DFT results

amorphous indium-gallium oxide (1:5 In:Ga), Ga atom (bonded to 4 O; 3.40 Å from the defect) at an O vacancy holding one H (charge -1; as H on metal; the missing O was bonded to 1 In and 2 Ga; nearest metals Ga at 1.4 Å, Ga at 1.6 Å, In at 2.4 Å, Ga at 2.8 Å and Ga at 3.4 Å) | r2SCAN (remark: not checked against measurements; a learned potential made the glass; metals trap two of the electrons, and in HSE06 such forms are almost never as stable as charge +1; without the cell's charged background, about 0.2 eV higher per unit of positive charge; with the core hole its sign may differ) | initial-state gallium 1s core-electron binding energy minus its mean value in the film without defects: 0.22 eV | change in the atom's initial-state Ga 1s binding energy on introducing the defect: 0.07 eV
amorphous In-Ga-Zn oxide (In:Ga:Zn = 1:4:1), Ga atom (bonded to 5 O; 3.49 Å from the defect) at an O vacancy holding two H (charge 0; as two H on metals; the missing O was bonded to 3 Ga and 1 Zn; nearest metals Ga at 1.7 Å, Ga at 2.0 Å, Ga at 2.4 Å, Zn at 2.7 Å and Ga at 3.5 Å) | r2SCAN (remark: not checked against measurements; a learned potential made the glass; with the core hole its sign may differ) | initial-state gallium 1s core-electron binding energy minus its mean value in the film without defects: -0.23 eV | change in the atom's initial-state Ga 1s binding energy on introducing the defect: 0.03 eV
amorphous In-Ga oxide (In:Ga = 1:2), Ga atom (bonded to 4 O; 2.84 Å from the defect) at interstitial H (charge -1; as H on metal; nearest metals Ga at 1.5 Å, Ga at 1.9 Å, Ga at 2.8 Å, In at 3.0 Å and Ga at 3.1 Å) | r2SCAN (remark: not checked against measurements; a learned potential made the glass; usually not the lowest form at this charge; without the cell's charged background, about 0.2 eV higher per unit of positive charge; with the core hole its sign may differ) | initial-state gallium 1s core-electron binding energy minus its mean value in the film without defects: -0.06 eV | change in the atom's initial-state Ga 1s binding energy on introducing the defect: 0.10 eV
amorphous gallium-zinc oxide (2:1 Ga:Zn), Ga atom (with a share of the trapped electrons; neighbours O at 1.89, 1.90 and 1.97 Å; nearest metal Ga at 2.43 Å; 1.75 Å from the defect) at an O vacancy holding one H (charge -1; as H on metal; the missing O was bonded to 3 Ga; nearest metals Ga at 1.2 Å, Ga at 1.8 Å, Ga at 2.8 Å, Ga at 2.9 Å and Zn at 3.5 Å) | r2SCAN (remark: not checked against measurements; a learned potential made the glass; metals trap two of the electrons; without the cell's charged background, about 0.2 eV higher per unit of positive charge; with the core hole its sign may differ) | initial-state gallium 1s core-electron binding energy minus its mean value in the film without defects: -0.03 eV | change in the atom's initial-state Ga 1s binding energy on introducing the defect: -0.07 eV
amorphous Ga-Zn oxide (Ga:Zn = 5:1), Ga atom (bonded to 4 O; 3.78 Å from the defect) at interstitial H (charge -1; as H on metal; nearest metals Ga at 1.6 Å, Ga at 2.3 Å, Ga at 2.8 Å, Ga at 2.9 Å and Zn at 3.0 Å) | r2SCAN (remark: not checked against measurements; a learned potential made the glass; usually not the lowest form at this charge; without the cell's charged background, about 0.2 eV higher per unit of positive charge; with the core hole its sign may differ) | initial-state gallium 1s core-electron binding energy minus its mean value in the film without defects: 0.04 eV | change in the atom's initial-state Ga 1s binding energy on introducing the defect: -0.31 eV